Computed values

- ZnO (wurtzite), Ge content 4.17% of cation sites, compensating cation vacancies 4.17% of cation sites, no applied stress, one SQS realization with cell contents Zn44Ge2O48: HSE06 hybrid DFT (remark: not checked against measurements) thickness-mode electromechanical coupling coefficient kt² 7.0 %
- Ti(C2H5)I3* → TiI3* + C2H5* on Al-terminated γ-TiAl(110): RPBE//rev-vdW-DF2 (remark: this method puts whole depositions too far uphill) reaction energy relative to isolated adsorbed species, without coadsorbate interactions -0.15 eV